Calculated properties

crystal, symmetry, functional, enthalpy of formation [eV per atom]
Zr3Ge2 (zirconium germanide), No. 127, r2SCAN, -0.89